orthorhombic TaNbW<sub>2</sub>O<sub>8</sub>(010) surface (Cmm2, no. 35), film thickness 3.5 Å by PBE (remark: doubtful: it includes the strain energy of another functional's geometry) => surface energy 1.09 J/m²
Sb (Im-3m) by PBE => density of states within about 0.4 eV of the Fermi level 0.665 states/eV per atom
CdI2-type titanium(IV) telluride, atomically thin sheet, 4 monolayers by PBE+D3(BJ) => cleavage energy 0.69 J/m²
zinc blende ZnS (F-43m, no. 216), neutral interstitial H, 32-atom host supercell by PBE => net spin moment of the cell 1 μB, largest spin moment on one atom 0.352 μB
rhombohedral BaNiSe<sub>2</sub> (R-3m, no. 166), Sb on the Se site, 1/16 substitution by PBEsol => substitution energy 0.99 eV
trigonal SnSi<sub>3</sub>C<sub>4</sub> (P3m1, no. 156) by PBEsol => lattice constant a 3.201 Å, lattice constant c 10.54 Å
orthorhombic GaAl<sub>5</sub>As<sub>3</sub>P<sub>3</sub> (Pmm2, no. 25) by PBE => bulk modulus 74 GPa
HfSnO4 (Cmmm) by PBE => computed widest gap near the Fermi level 2.152 eV, computed gap between filled and empty levels 2.152 eV
HfGeO4 (P21/m) by MACE-MPA-0+D3(BJ) (machine-learned potential) => elastic Debye temperature 346.2 K
trigonal Si<sub>2</sub>CGe(11-20) surface (P3m1, no. 156), film thickness 6.8 Å by PBE => electron affinity 4.34 eV
rhombohedral Pb<sub>2</sub>SSe(11-20) surface (R-3m, no. 166), film thickness 4.2 Å by LDA => electron affinity 3.48 eV
tetragonal NiCuAl<sub>2</sub>(110) surface (P4/mmm, no. 123), film thickness 4.1 Å by PET-MAD-S 1.6 (machine-learned potential) => surface energy 1.46 J/m²
tetragonal Cu<sub>2</sub>NF (P-4m2, no. 115), neutral N-site vacancy, relative to the pure elements, supercell of 32 atoms by r2SCAN (remark: doubtful: it includes the strain energy of another functional's geometry) => formation energy -1.31 eV
orthorhombic Ti<sub>2</sub>GeSi<sub>3</sub> (C222<sub>1</sub>, no. 20), Al on the Ge site, 1/4 substitution by PBEsol => substitution energy 0.26 eV
trigonal Ga<sub>4</sub>TeSe<sub>3</sub> (P3m1, no. 156) by PBE+D3(BJ) => lattice constant a 3.859 Å, lattice constant c 16.05 Å
monoclinic YCN(010) surface (C2/m, no. 12), film thickness 3.7 Å by r2SCAN => surface energy 0.93 J/m²